{"formula": "Zr(MeCp)2Me(OMe) adsorbed on α-cristobalite SiO2(101) with 4.9 single silanols per nm²", "case": "molecular adsorption, coverage 0.61 nm⁻²", "xc": "ωB97M-V//r²SCAN+rVV10", "remark": "the same calculation in r2SCAN+rVV10 missed its lab check", "binding energy to the surface (negative if bound) [eV]": -1.18}
{"formula": "β-Si3N4(0001) with 6.0 F and 6.0 NH per nm²", "case": "Hf atom (in C4H12HfO4; bonded to 4 O, and to F of the surface) of reacted Hf(OMe)4 (turned into C4H12FHfO4 (with F from the slab, on Si)), coverage 0.67 per nm²", "xc": "HSE06 ΔSCF on r²SCAN+rVV10 geometries", "remark": "not checked against measurements; other products may be lower; less sure for a transition metal in a compound", "core-level Hf 4f7/2 binding-energy shift (relative to Hf bonded to 4 O in gaseous Hf(OMe)4) [eV]": -0.10}
{"formula": "TaCl5 on an unpassivated Ge(100) wafer surface, p(2×2) with buckled dimers", "case": "molecular adsorption, coverage 0.78 nm⁻²", "xc": "RPBE-D3//r²SCAN+rVV10", "remark": "the same calculation in r2SCAN+rVV10 missed its lab check", "binding energy to the surface (negative if bound) [eV]": -1.41}
{"formula": "a-InGaZnO (In:Ga:Zn = 5:1:3)", "case": "O atom (bonded to 2 In, 1 Ga and 1 Zn at 1.93 to 2.18 Å), quenched sample no. 2, free of defects", "xc": "r²SCAN with semicore states", "remark": "such values missed their lab check; a learned potential made the glass", "¹⁷O QCC (C_Q) [MHz]": -2.69}
{"formula": "product complex (PC) of Al(CH3)3(g) + Si(NH2)4(g) → Al(CH3)2(NH2)(g) + Si(CH3)(NH2)3(g)", "case": "singlet; second reactant: a molecular model of an amino group; surface modeled: silicon nitride", "xc": "PW6B95-D3(BJ)//ωB97X-D3(BJ)", "remark": "not checked against measurements", "relative enthalpy at 298 K (vs. separated reactants) [kJ mol⁻¹]": -123.5}
{"formula": "Al,Gd-codoped polar orthorhombic (Pca2_1) HfO2 with Al on 3.12% and Gd on 3.12% of the cation sites and compensating vacancies on 1.56% of the O sites", "case": "0 GPa, one Hf30AlGdO63 quasirandom supercell, spatially uniform +P to −P switching, tetragonal pathway", "xc": "r²SCAN+rVV10", "remark": "not checked against measurements; the tetragonal structure is distorted", "polarization switching barrier [meV per formula unit]": 56.9, "energy of the switched state relative to the initial state, with the dopant sites unchanged [meV per formula unit]": 8.3, "Psp (half the switching charge along c) [μC/cm²]": 47.9}
{"formula": "Cl occupying one O site in a stack of orthorhombic-phase Hf0.5Zr0.5O2 between (111)-oriented TiN electrodes", "case": "site coordinated to 3 Ti and 1 Zr, 1.6 Å from the electrode's surface plane at interface 1, 6.3×10¹³ cm⁻²", "xc": "r2SCAN", "remark": "one site in one model; the defect moves or rebonds away from this site", "ΔN_Bader of the electrode due to the defect (positive for electrons gained)": 0.44, "nearest-neighbour distance of the Cl atom (Cl–Ti) [Å]": 2.46, "atoms-in-molecules (AIM) net charge on the chlorine atom [e]": -0.94}
{"formula": "the gas-phase dissociative ionization e⁻ + RuMeF2 → RuF2 + CH3⁺ + 2 e⁻", "xc": "CCSD(T)//ωB97X-D3(BJ)", "remark": "not checked against measurements", "thermodynamic threshold energy at 0 K [eV]": 11.80}
{"formula": "the gas-phase dissociative electron attachment e⁻ + POBr2 → PBr2 + O⁻", "xc": "ωB97M-V//ωB97X-D3(BJ)", "remark": "not checked against measurements", "thermodynamic threshold energy at 0 K [eV]": 3.34}
{"formula": "the reaction 5 TiSi(s) + Si2Cl6(g) → 7/2 TiSi2(s) + 3/2 TiCl4(g)", "xc": "RPBE//rev-vdW-DF2", "remark": "this method missed its lab check, putting depositions too far uphill", "electronic energy change of the reaction, ΔE [eV]": -1.03, "Gibbs free energy change at 200 °C for gaseous reactants and products each at 1 bar [eV]": -1.54, "Gibbs free energy change at 300 °C for gaseous reactants and products each at 1 bar [eV]": -1.64, "Gibbs free energy change at 400 °C for gaseous reactants and products each at 1 bar [eV]": -1.73}
{"formula": "CsCl-type RhBe", "case": "r2SCAN-relaxed structure", "xc": "HSE06", "ballistic-limit conductance per cross-sectional area, current crossing the (001) plane [×10¹⁵ S/m²]": 1.19, "ballistic-limit conductance per cross-sectional area, current crossing the (110) plane [×10¹⁵ S/m²]": 1.20, "ballistic-limit conductance per cross-sectional area, current crossing the (111) plane [×10¹⁵ S/m²]": 1.21}
{"formula": "Mo-doped Ir(111) (one substitutional Mo in the topmost layer)", "xc": "BEEF-vdW on rescaled rev-vdW-DF2 geometries", "remark": "the same calculation in rev-vdW-DF2 missed its lab check on pure metals", "Mo-for-Ir substitution energy vs. solid molybdenum and iridium [eV]": -0.74, "energy of segregation from the corresponding site 4.4 Å deep to this site (negative if favorable) [eV]": 0.48}
{"formula": "homogeneous gas reaction RuO4 + CH3OH → RuO3(CH3O)(OH) (addition route)", "xc": "ωB97X-D3(BJ)", "remark": "a species has a lower, rearranged form", "q_Hirshfeld(Ru) in the product [e]": 1.03}
{"formula": "amorphous HfO2 and amorphous SiO2 between TiN(001) electrodes with 1.7 more O per nm²", "case": "N on O's site (2.0 Å into the amorphous HfO2 from the electrode's outer plane; nearest its centre are N at 0.0 Å, Ti at 1.9 Å and Hf at 2.0 Å) in a stack", "xc": "PBEsol on r²SCAN geometries", "remark": "atoms' shifts narrowly missed their lab check; one small model of the interface", "Ti 2p ΔBE due to the defect (initial state, single atom, r = 1.9 Å from the defect centre) [eV]": -0.13, "Hf 4f ΔBE due to the defect (initial state, single atom, r = 2.0 Å from the defect centre) [eV]": -0.38, "Hf 4f ΔBE due to the defect (initial state, single atom, r = 2.1 Å from the defect centre) [eV]": -0.23, "defect-induced chemical shift of the oxygen 1s binding energy (initial state, one atom, lower-valued of 2 environments at 2.8 Å from the defect centre) [eV]": -0.12, "change in O 1s binding energy on introducing the defect (initial-state model, single atom, higher in value of 2 kinds of site 2.8 Å from the defect centre) [eV]": -0.06, "N 1s ΔBE due to the defect (initial state, single atom, r = 2.8 Å from the defect centre) [eV]": -0.11}
{"formula": "amorphous InGaZnO4 of low density (4.75 g/cm³)", "case": "O atom (bonded to 2 In and 1 Ga; to 3 In and 1 Ga without the defect; 3.29 Å from the defect) at an O vacancy holding one H (charge +1; as H on metal; the missing O was bonded to 2 In, 1 Ga and 1 Zn; nearest metals Zn at 2.1 Å, Ga at 2.2 Å, In at 2.6 Å, In at 2.7 Å and Ga at 3.3 Å)", "xc": "r2SCAN", "remark": "not checked against measurements; a learned potential made the glass; without the cell's charged background, about 0.2 eV higher per unit of positive charge; with the core hole its sign may differ", "O 1s binding energy shift in the initial-state approximation, relative to the O mean in the pristine film [eV]": -0.18, "O 1s binding energy shift without final-state effects, relative to the same atom in the absence of the defect [eV]": 0.07}
{"formula": "amorphous Ga-Zn-O with Ga:Zn = 1:2", "case": "O atom (bonded to 4 Zn; 2.30 Å from the defect) at an O vacancy (charge +2; the missing O was bonded to 4 Zn; nearest metals Zn at 2.1 Å, Zn at 2.4 Å, Zn at 2.5 Å, Zn at 2.9 Å and Ga at 3.0 Å)", "xc": "HSE06 on r²SCAN geometries", "remark": "such values missed their lab check; a learned potential made the glass; includes a lasting rearrangement of the glass", "¹⁷O QCC (C_Q) [MHz]": -2.31}